Calculated properties

Formula	Symmetry	Case	Theory	Remark	Result
MFM capacitor at V = 0 (film: Pca21 Hf₀.₅Zr₀.₅O₂ (001), both electrodes: TiN (111) with Ti termination)	-	8 cation planes thick, ordered alloy, rock-salt TiN strained to fit the film, abrupt single-domain model, polarization counted from cubic fluorite, with 1 O removed for each outermost cation at its top interface, polarized away from the top interface	r2SCAN+rVV10	not checked against measurements; the film became distorted at an interface	polarisation perpendicular to the film for its central atomic structure at E = 0, relative to Fm-3m fluorite 47.2 μC/cm²; electric flux density D at mid-thickness of the film 45.7 μC/cm²; out-of-plane strain at the film center relative to bulk with the same in-plane lattice parameters 0.2 %; average out-of-plane polar cation–anion displacement in the bulk 0.29 Å
MgO	Fm-3m	interstitial H, charge +1, C3v symmetry, atom: the defect's H, with 1 O and 3 Mg as neighbours	r²SCAN	-	H...O separation to the closest acceptor toward which the O-H bond is directed 2.19 Å; oxygen–oxygen distance from the donor to the closest acceptor that its O–H bond points towards 2.91 Å; donor–hydrogen–acceptor angle for O–H and the nearest acceptor it faces (O) 130 °